First-principles data

We ran hybrid DFT (HSE06) on a Si vacancy close to the SiO₂/strained Si₀.₇₅Ge₀.₂₅(110) interface (in-plane lattice constant of Si) (2.9 angstroms inside the Si₀.₇₅Ge₀.₂₅ from interface 1, at a site with 2 Ge and 2 Si bonds) (remark: one site in one model; its rebonding leaves an atom further out short of a bond; this method missed its lab check) and found that its isotropic Ge-73 hyperfine coupling of the atom with the most spin (charge state +1) is -79.3 MHz.
We ran hybrid DFT (HSE06) on a near-interfacial V_Ge center in an Al₂O₃-on-Ge(001) stack (site coordinated to 4 Ge in the Ge layer, 3.3 Å below its upper (001) interface with Al₂O₃ (interface 1)) (remark: one site in one model; this method missed its lab check) and found that its isotropic Ge-73 hyperfine coupling of the atom with the most spin (charge state -3) is -173.3 MHz.